{"formula": "Se1 Si1 Th1", "sg": "I4/mmm, #139", "xc": "r2SCAN+rVV10", "net moment [μB/atom]": 0.00}